DFT results

* Cd1 Mg1 S1 Te1 [Pmm2], -2.25% biaxial strain parallel to (100), zero out-of-plane strain: r²SCAN low-frequency dielectric constant 8.2
* Ba2CN2Cl2 [C2/m]: PBEsol bulk modulus K 40 GPa